First-principles data

At the PET-OMAD-S (machine-learned potential) level, In$_{3}$AlP$_{2}$Sb$_{2}$ in Cmm2 shows a minimum optical phonon frequency ω$_{min}$ at the Γ point (imaginary modes negative) of 43.42 1/cm, an average κ$_{L}$ at room temperature of 9.806 W/(m·K) and a direction-averaged lattice contribution to the thermal conductivity at room temperature with every element isotopically pure of 9.853 W/(m·K).
At the DFT (r2SCAN) level, KSrI$_{3}$ (potassium strontium iodide) in Cmcm shows a formation energy from the elements of -2.01 eV/atom.